Simulation summary

zinc oxide by HSE06 → formation energy -1.54 eV/atom [lab value: formation enthalpy = -83.17 kcal/mol, or -1.803 eV/atom (wurtzite)]
Hf3V3N [Fd-3m], (311) surface by r2SCAN+rVV10 → surface energy 2.68 J/m2
tetragonal MgBeTe$_2$ [I-42d, #122] by r2SCAN+rVV10 → density 4.37 g/cm³, energy above competing phases 38 meV/atom, cohesive energy 3.38 eV/atom
orthorhombic Ca$_2$MgSb$_2$ [Pnma, #62] by r2SCAN+rVV10 → energy of the cheapest swap of two unlike atoms 1.11 eV
trigonal TiTaAlC [P-3m1, #164] by r2SCAN → density 7.90 g/cm³, energy above competing phases 30 meV/atom, cohesive energy 6.64 eV/atom, states at Fermi level 0.24 per eV per atom
triclinic RuSi$_4$P$_4$ [P1, #1], (1-10) surface by r2SCAN (remark: may be polar) → surface energy 1.47 J/m2
tetragonal CaPt$_4$Ga$_2$ [P4$_2$/mnm, #136], (310) surface by r2SCAN → surface energy 1.52 J/m2
hexagonal zirconium monotelluride [P-6m2, #187] by r2SCAN → shear modulus 58 GPa, Young's modulus 147 GPa
tetragonal Cd$_3$Zn$_{12}$RuSe$_{16}$ [I-42m, #121] by r2SCANh → calculated band gap 1.19 eV
tetradymite-type Bi$_2$TeSe$_2$ by the study of doping limits (r2SCAN+rVV10, against HSE06's band edges) → n-type doping limit below the conduction-band bottom 0.06 eV, p-type doping limit above the valence-band top 0.13 eV
Mn3Fe2 [R-3m], (20-25) surface by r2SCAN → surface energy 1.78 J/m2
trigonal MnIn$_{36}$Te$_{18}$Se$_{17}$ [P3m1, #156] by r2SCAN+rVV10 → volume 31.9 Å³/atom
tetragonal HfTi$_2$O$_6$ [P4$_2$/mnm, #136] by r2SCAN → magnetic moment 0.00 μB/atom
Mg2CdTe3 [Cmc21], (010) surface by r2SCAN → surface energy 0.31 J/m2
HgAs2 [P-3m1] by r2SCAN+D4 → formation energy 0.02 eV/atom
rhombohedral CaZr$_4$S$_8$ [R-3m, #166], (01-12) surface by r2SCAN+rVV10 → surface energy 0.69 J/m2